Simulation summary

[PBEsol] BeCu4O6 in R-3m: spin polarization P close to the Fermi level = -26.10 %